First-principles data

DFT-HSE06 gives AlBiS2 (P2/c, #13) a calculated bandgap energy of 0.0 eV. DFT-HSE06 predicts that I on the S site (I_S) (site 1 of 2) in GaO2PS2 (P1, #1) (substituted fraction x = 1/12) has an a of 5.142 Å, a length of lattice vector b of 5.420 Å, a c-axis lattice parameter of 5.693 Å, a ⟨dNN⟩ (dopant site, 2-fold coordination) of 2.663 Å and a lattice volume change on a per-atom basis of 5.627 %. DFT-r2SCAN predicts that the (101) facet of BaC2Mn2 (I4/mmm, #139) (t_film = 10.2 Å) (remark: doubtful) has an electron work function of 3.7 eV. DFT-PBEsol gives the (100) surface of Co5Cu2 (Immm) (3.7 Å film) a total magnetic moment per atom of 1.3 μB per atom. DFT-PBEsol predicts that AlIn2N2P (Pm, #6) has a near-Fermi-level density of states (DOS, window half-width ≈ 0.4 eV) of 0.065 states/eV per atom. SevenNet-l3i5 (machine-learned potential) predicts that Pb on the Bi site (Pb_Bi) in BiNi2Sc4Zr (Fmmm, #69) (substituted fraction x = 1/4) (remark: doubtful: it relaxed to a cell whose proportions differ from the given one's by over 8%) has an energy of substitution of 0.3 eV. DFT-r2SCAN predicts that the (11-20) surface of LaAg2Zn (R-3m) (11.4 Å film) has an E_surf of 1.0 J/m^2. DFT-HSE06 gives a neutral vacant Te site (Va_Te) (site 7 of 7) in CdPb3Sn3Te7 (P1, #1) (supercell size: 28 atoms) a calculated widest gap in the density of states around EF of 0.336 eV and a calculated energy gap between occupied and unoccupied states of 0.336 eV. DFT-HSE06 predicts that Si substituting for B (5-fold site) in CsB3H8 (Cmcm) (1 in 18) has a calculated widest gap in the density of states around EF of 3.138 eV, a calculated energy gap between occupied and unoccupied states of 1.813 eV, a total spin moment per cell of 1 Bohr magnetons and a highest spin moment of any atom of 0.062 Bohr magnetons. DFT-HSE06 predicts that an isolated sheet of Ge3I2S2 (C2/m, #12) (layer count 1) (remark: doubtful) has an orientationally averaged effective hole mass (harmonic average) of 0.134 m_0. DFT-r2SCAN gives NiRuSi2Sr2 (P-4m2, #115) a cell volume per atom of 24 A^3/atom. DFT-PBEsol predicts that Sc4BBi2 (I4/mmm) has a near-Fermi-level density of states (DOS, window half-width ≈ 0.4 eV) of 0.619 states/eV per atom. DFT-HSE06 gives the (010) facet of BaF8Mo2 (Immm, #71) (t_film = 8.3 Å) (remark: not the ground state) an average nearest-neighbor distance of 2.105 Å, a distance between the top and bottom atomic planes of the slab of 6.745 Å and a minimum interatomic distance of 1.999 Å. DFT-PBEsol predicts that the (10-11) facet of Ag7Cu2 (R-3, #148) (t_film = 8.3 Å) has an E_surf of 1.3 J/m^2. DFT-r2SCAN predicts that Li on the Cd site (Li_Cd) (site 2 of 4) in ordered Cd0.5Zn0.5S0.5Se0.5 (R3m, #160) (substituted fraction x = 1/12) has an a of 4.019 Å, a c-axis lattice parameter of 81.13 Å, a ⟨dNN⟩ (dopant site, 4-fold coordination) of 2.421 Å and a lattice volume change on a per-atom basis of -1.390 %. DFT-r2SCAN gives P on the S site (P_S) (next to 3 Cd and 1 Zn) in ordered Mg0.25Cd0.25Zn0.5S (P3m1, #156) (doped with 25% phosphorus) an a of 3.869 Å, a c-axis lattice parameter of 13.32 Å, a ⟨dNN⟩ (dopant site, 4-fold coordination) of 2.492 Å and a lattice volume change on a per-atom basis of -0.637 %.